Simulation summary

Formula; System; Functional; Result
Nb-doped polar orthorhombic (Pca2_1) ZrO2 with Nb on 12.5% of the cation sites and compensating vacancies on 3.12% of the cation sites; zero stress, one Zr27Nb4O64 special quasirandom structure (SQS); r²SCAN+rVV10; "mean Bader charge of Nb 2.86 e; mean Bader charge of Zr 2.69 e; mean Bader charge of O -1.31 e"
monoclinic (P21/c) Hf0.5Zr0.5O2 with Ca on 6.25% of the cation sites and Nb on 12.5% of the cation sites; stress-free, one quasi-random Hf13Zr13Nb4Ca2O64 cell; r²SCAN+rVV10; "mean Bader charge of Nb 2.86 e; mean Bader charge of Hf 2.72 e; mean Bader charge of Zr 2.68 e; mean Bader charge of Ca 1.58 e; mean Bader charge of O -1.33 e"